When niobium on the titanium sublattice at the γus configuration for (10-10) slip by 1/3[-12-10] in Ti (space group P6_3/mmc, hexagonal) is calculated with DFT (r2SCAN) (remark: not checked against measurements; this method probably overstates the magnetism), the E_seg at the site nearest the fault plane, negative for binding is -0.237 eV.
When ε-TaN(10-11), N-terminated, with one top-plane N replaced by Ta (tantalum relaxes away from the ideal site) is calculated with r2SCAN+rVV10 on rescaled rev-vdW-DF2 geometries (remark: the same calculation in rev-vdW-DF2 missed its lab check on pure metals; reference state: metastable, as a structure with a displaced host atom lies over 1 eV lower), the energy of the impurity at this site relative to the same kind of site 4.8 Å deep (negative means more stable here) is -6.58 eV.